{"compound": "3C-SiC", "space_group": "F-43m", "system": "Cu on Si's site, charge -1, 2 unpaired electrons", "method": "HSE06 (partly with r²SCAN force constants) + T-matrix", "remark": "not checked against measurements; the defect's scattering is probably a little low; a charged defect's resonance can depend on the cell's size; leaves out scattering by the defect's spin or reorientation; rough, as its electronic state depends on the k-points", "lowest resonant phonon-scattering frequency, sharp or broad, from the scattering phase shifts [THz]": 3.5}
{"compound": "ZB indium monophosphide", "system": "substitutional lanthanum impurity at the indium site (La_In), zero net charge", "method": "PBEsol (partly with r²SCAN force constants) + T-matrix", "remark": "not checked against measurements; from a small supercell, whose images affect the defect strongly", "lowest resonant phonon-scattering frequency, sharp or broad, from the scattering phase shifts [THz]": 1.1}
{"compound": "wurtzite AlN", "space_group": "P63mc", "system": "H on N's site, charge +2", "method": "r²SCAN + T-matrix", "remark": "not checked against measurements; the defect's scattering is probably a little low; a charged defect's resonance can depend on the cell's size", "lowest resonant phonon-scattering frequency, sharp or broad, from the scattering phase shifts [THz]": 4.3}
{"compound": "bixbyite diindium trioxide", "space_group": "#206", "system": "aluminum at an interstitial site (Al_i), net charge +3 e", "method": "r²SCAN + T-matrix", "remark": "not checked against measurements; the defect's scattering is probably a little low; a charged defect's resonance can depend on the cell's size", "lowest resonant phonon-scattering frequency, sharp or broad, from the scattering phase shifts [THz]": 1.9}
{"compound": "periclase (magnesium monoxide)", "system": "carbon at an interstitial site (C_i), net charge +4 e", "method": "HSE06 (partly with r²SCAN force constants) + T-matrix", "remark": "not checked against measurements; the defect's scattering is probably a little low; a charged defect's resonance can depend on the cell's size", "lowest resonant phonon-scattering frequency, sharp or broad, from the scattering phase shifts [THz]": 4.4}
{"compound": "hexagonal gallium mononitride", "system": "substitutional arsenic impurity at the nitrogen site (As_N), zero net charge", "method": "r²SCAN + T-matrix", "remark": "not checked against measurements", "lowest resonant phonon-scattering frequency, sharp or broad, from the scattering phase shifts [THz]": 3.5}
{"compound": "c-boron monophosphide", "system": "substitutional lanthanum impurity at the boron site (La_B), q = +1, S = 1/2, La displaced from the lattice site", "method": "HSE06 (partly with r²SCAN force constants) + T-matrix", "remark": "not checked against measurements; leaves out scattering by the defect's spin or reorientation; rough, as its electronic state depends on the k-points", "lowest resonant phonon-scattering frequency, sharp or broad, from the scattering phase shifts [THz]": 1.6}
{"compound": "zinc-blende InAs", "space_group": "F-43m", "system": "C on As's site, charge -1", "method": "HSE06 (partly with r²SCAN force constants) + T-matrix", "remark": "not checked against measurements; the defect's scattering is probably a little low; a charged defect's resonance can depend on the cell's size", "lowest resonant phonon-scattering frequency, sharp or broad, from the scattering phase shifts [THz]": 2.4}
{"compound": "beta-Si3N4", "space_group": "P63/m", "system": "As on N's site, 6h N site, charge +2, As relaxed off the site, like an interstitial beside a vacancy", "method": "r²SCAN + T-matrix", "remark": "not checked against measurements; the defect's scattering is probably a little low; a charged defect's resonance can depend on the cell's size; this method makes the pure crystal's conductivity far too high", "lowest resonant phonon-scattering frequency, sharp or broad, from the scattering phase shifts [THz]": 2.8}
{"compound": "C", "space_group": "Fd-3m", "system": "interstitial O, neutral", "method": "HSE06 (partly with r²SCAN force constants) + T-matrix", "remark": "not checked against measurements; from a small supercell, whose images affect the defect strongly", "lowest resonant phonon-scattering frequency, sharp or broad, from the scattering phase shifts [THz]": 4.0}
{"compound": "cubic boron monoarsenide", "system": "substitutional lanthanum impurity at the boron site (La_B), charge state 0, optimized geometry with off-center La", "method": "r²SCAN + T-matrix", "remark": "not checked against measurements; rough, as an atom is too loosely held to be harmonic; its structure depends on the supercell's size", "lowest resonant phonon-scattering frequency, sharp or broad, from the scattering phase shifts [THz]": 1.1}
{"compound": "alpha-aluminum(III) oxide", "system": "substitutional fluorine impurity at the oxygen site (F_O), net charge +1 e", "method": "HSE06 (partly with r²SCAN force constants) + T-matrix", "remark": "not checked against measurements; the defect's scattering is probably a little low; a charged defect's resonance can depend on the cell's size", "lowest resonant phonon-scattering frequency, sharp or broad, from the scattering phase shifts [THz]": 8.3}